DFT results

Task: estimate the r2SCAN + T-matrix and Boltzmann transport result for the F_C defect in 3C-SiC (space group F-43m, cubic) (q = +3, n_def = 1 × 10²⁰ cm⁻³, no scattering by free carriers) (remark: this method missed its lab check on dopants that give free carriers; the defect's scattering is probably a little low; rough, as a distortion around the defect is nearly unstable).
Answer: κph at room temperature for a 20 nm phonon-boundary scattering length 30.5 W m⁻¹ K⁻¹, κph at room temperature for a 100 nm phonon-boundary scattering length 67.9 W m⁻¹ K⁻¹ and κph at room temperature for a 1000 nm phonon-boundary scattering length 112 W m⁻¹ K⁻¹